CdSe [R3m]
functional: DFT-PBEsol
electron band mass: 0.05 m0
experiment: CdSe (P63mc): electron mass 0.13 m_e (at Γ)

WMoS3Te, sheet
functional: DFT-r2SCAN
electron band mass: 0.46 m0

BaSP2O8 [C2/m]
functional: MS0
remark: doubtful
electron band mass: 1.01 m0

H4SnNCl3 [R3], on the lattice of H4SnNBr3
functional: LAK
electron band mass: 1.35 m0

FeTeMoO6 [P21212]
functional: r2SCAN+rVV10
remark: not the ground state; doubtful
electron band mass: 1.65 m0

pyrochlore calcium pyrotantalate, uniaxial ε_[111] = +1.6%, ε⊥ = 0
functional: DFT-r2SCAN
electron band mass: 0.72 m0

K2HgSnS4 [C2]
functional: DFT-r2SCAN
electron band mass: 0.37 m0

Bi2GaS4I [C2/m], in the unit cell of Bi2InS4I
functional: DFT-r2SCAN
electron band mass: 0.47 m0

Ba2I3Br [P-3m1]
functional: vdW-DF3-opt1
electron band mass: 0.36 m0

CsInS2 [R-3m]
functional: DFT (LDA)
electron band mass: 0.19 m0

hafnium trisulphide [P21/m], -1.5% [100] uniaxial strain
functional: GLLB-SC
electron band mass: 0.63 m0

K2LiGaF6 [Fm-3m], pressurized to 7.5 GPa
functional: DFT-r2SCAN
electron band mass: 0.74 m0

C10H8N2S2 [P21/c]
functional: r2SCAN+D3(BJ)-ATM
electron band mass: 1.75 m0

Sr2AlNbO6 [Fm-3m]
functional: GLLB-SC
electron band mass: 1.16 m0

NiGeO3 [R32], 88% unlike-species pairs, R32 ordering
functional: r2SCAN+rVV10
remark: not the ground state
electron band mass: 0.30 m0

K4ThS4 [C2/m]
functional: DFT-PBEsol
electron band mass: 0.57 m0

Mg2Hg3Zn2S7 [R3m]
functional: DFT-PBEsol
electron band mass: 0.10 m0

C6H12N2PdS4 [P-1], pressurized to 6 GPa
functional: r2SCAN+D3(BJ)
remark: doubtful
electron band mass: 2.11 m0

Cs2InF5 [P4/mmm]
functional: DFT-PBEsol
electron band mass: 0.62 m0

ScHI2 [R3m], under +3% shear between [1-100] and [0001]
functional: HSE06+D3
remark: doubtful
electron band mass: 0.99 m0

C4H9N7 [P21/m]
functional: r2SCAN+D3(BJ)
electron band mass: 2.05 m0

Bi3InS6 [R3m]
functional: r2SCAN+D3(BJ)
electron band mass: 0.24 m0

tungsten(VI) chloride [R-3], pressurized to 4.5 GPa
functional: HSE06+D3
remark: doubtful
electron band mass: 1.05 m0

Cs2BiSbO4 [C2]
functional: r2SCAN+D3(BJ)
electron band mass: 0.96 m0

Zn3P2O8 [P-1]
functional: DFT-HSE06
electron band mass: 0.44 m0

CsHgTlCl6 [P312], +3% [11-20] uniaxial strain
functional: AM05
electron band mass: 0.89 m0

GaBN2 [P-4m2]
functional: DFT-r2SCAN
electron band mass: 0.46 m0

indium(III) arsenate [C2221]
functional: DFT-r2SCAN
electron band mass: 0.38 m0

Ba5SrTi4O14 [Amm2]
functional: LAK
electron band mass: 0.72 m0

tetrachlorosilane [I-43m], pressurized to 1.5 GPa
functional: HSE06+D3
electron band mass: 0.65 m0

AlGaTe2 [Cm], (001) in-plane biaxial strain of -3%
functional: DFT (LDA)
remark: doubtful
electron band mass: 0.26 m0

Sr2Sc2O5 [P4/mmm], in the unit cell of Sr2Lu2O5
functional: DFT-HSE06
electron band mass: 0.78 m0